Computed values

Task: estimate the rVV10 result for V2MoSe6 (P-1) (P-1 order).
Answer: calculated bandgap energy 0.0 eV

Q: What does r²SCAN+D4 give for C10H24P2O4 (C2/m, monoclinic)?
A: The cell volume per atom is 9 A^3/atom.

Q: What does PET-OMat-S (machine-learned potential) give for Rb2UBr6 (Fm-3m, cubic) ((001) plane strained biaxially by +4.5%)?
A: The cell volume per atom is 41 A^3/atom.

Q: What does SCAN give for L12 NbRu3 (Pm-3m) (-1.2% uniaxial strain along [110])?
A: The calculated bandgap energy is 0.0 eV.
When unstrained NbRu3 (phase not stated) is measured, the band gap is 0 eV (a metal, no gap).

Q: What does GW (G₀W₀@r²SCAN) give for ZrTe2O6 (P-3m1, trigonal)?
A: The calculated bandgap energy is 5.3 eV.

Task: estimate the PBEsol result for SrCo4P3 (P4/mmm, tetragonal) (constrained to the SrRh4P3 lattice).
Answer: D(E) averaged from about 0.2 eV below to about 0.2 eV above EF 0.840 states/eV per atom

Q: What does GW (G₀W₀@PBEsol) give for Ca3SnF2 (Cmcm) (at 1 GPa)?
A: The strong-absorption edge at α = 10 × 10⁴ cm⁻¹ is 2.115 eV, the R(589 nm) is 41.87 %, the n at 589 nm is 4.629, the Im(ñ) at 589 nm is 0.412, the n at 193 nm is 1.021 and the Im(ñ) at 193 nm is 1.421.

Task: estimate the PET-MAD-S 1.6 (machine-learned potential) result for CdTiGa2 (P4/mmm).
Answer: cell volume per atom 17 A^3/atom

Task: estimate the r2SCAN result for La2Co4InGa3 (P-4m2, tetragonal).
Answer: D(E) averaged from about 0.2 eV below to about 0.2 eV above EF 0.605 states/eV per atom

Q: What does r²SCAN+rVV10 give for CdPtSn (F-43m, cubic)?
A: The D(E) averaged from about 0.2 eV below to about 0.2 eV above EF is 0.377 states/eV per atom and the average vF is 11.20 10⁵ m/s.

Task: estimate the PBEsol result for Cs2NaZnF6 (Fm-3m, cubic).
Answer: cell volume per atom 16 A^3/atom

Task: estimate the LDA result for In6P3BiSb2 (P3m1).
Answer: ΔHf -0.1 eV atom⁻¹

Task: estimate the PBEsol result for Ta2Pt9Ni (P4/mmm, tetragonal).
Answer: lowest optical phonon frequency at Γ (imaginary shown as negative) 62.14 1/cm

Q: What does PBEsol give for Tl4CdHgSi2Se8 (P-42m, tetragonal)?
A: The calculated min. direct gap is 0.618 eV.

Task: estimate the r2SCAN result for Pd5NiGe4 (Pm, monoclinic) (uniaxial [100] strain of -1.5%).
Answer: distance from Pd to its farthest first-shell neighbor 3.289 Å and average lateral strain 0.760 %

Task: estimate the SevenNet-0 (machine-learned potential) result for Co3CuAl4 (P4/mmm, tetragonal).
Answer: cell volume per atom 12 A^3/atom

Q: What does r²SCAN+D3(BJ)-ATM+SOC give for stannite Cu2HgGeS4 (I-42m) (+2% biaxial strain in the (100) plane, other dimensions held)?
A: The strain energy is 7.938 meV atom⁻¹ and the mean in-plane stress (negative in compression) is 3.103 GPa.

Task: estimate the PBEsol result for SmCsSe2 (R-3m, rhombohedral).
Answer: lattice parameter a 4.320 Å, unit cell dimension c 24.50 Å, crystallographic density Dx 5.552 g cm⁻³ and average nearest-neighbor distance 3.086 Å

Q: What does rev-vdW-DF2 give for InSb4Te7 (P-3m1, trigonal) ((0001) plane strained biaxially by -1.6%)?
A: The cell volume per atom is 32 A^3/atom.

Task: estimate the HSE06 result for Mo3Cu (Pm-3n, cubic) (remark: doubtful: it includes the strain energy of another functional's geometry).
Answer: ΔHf 0.3 eV atom⁻¹

Q: What does optB88-vdW give for IrMn7 (Fm-3m, cubic)?
A: The D(E) averaged from about 0.2 eV below to about 0.2 eV above EF is 1.552 states/eV per atom, the spin polarization ratio near the Fermi energy is 12.68 % and the largest local magnetic moment (spin contribution) is 0.283 μB.

Q: What does r2SCAN give for NiAuZn10 (Imm2)?
A: The crystallographic density Dx is 9.119 g cm⁻³, the average nearest-neighbor distance is 2.591 Å, the lattice parameter a is 8.216 Å, the lattice parameter b is 8.575 Å, the unit cell dimension c is 4.702 Å and the ⟨dNN⟩ (Au site, 12-fold coordination) is 2.738 Å.

Q: What does mBJ give for Be4MgTe5 (I-4m2, tetragonal)?
A: The average electron effective mass is 0.41 m₀.

Task: estimate the PBEsol result for Ru3CuAl4 (Pmmm, orthorhombic).
Answer: ΔHf -0.6 eV atom⁻¹